Computed values

bare Ru(0001), reaction [C6H13S]* + Hf(NMe2)4 → NMe2* + [C6H13S]Hf(NMe2)3 (Hf(NMe2)4 = tetrakis(dimethylamido)hafnium) at a full inhibitor layer of hexanethiol (bound by HexSH → C6H13S* + ½ H2; 5.7 per nm²), less one molecule per cell,, 1.57 nm² cell, gas at 10 Pa; transition-state theory on r2SCAN+rVV10 (remark: not checked against measurements; from a constrained structure, not a true saddle; with estimated vibrations); log10(A / s⁻¹) for the reaction from the adsorbed state at 250 °C 8.6; base-10 logarithm of the unimolecular rate constant from the adsorbed state in s⁻¹ at 250 °C -33.9
beta-Ga2O3 in C2/m, Nb on Ga's site, on the 4i site with 6 O neighbours at a mean 2.00 Å; r2SCAN with HSE06 band edges (remark: a lower state may be missing; less sure for a partly filled d or f shell; the host's gap may be too narrow); E(+2/+1) - E$_{VBM}$ 3.14 eV; E$_{CBM}$ - E(+2/+1) 1.05 eV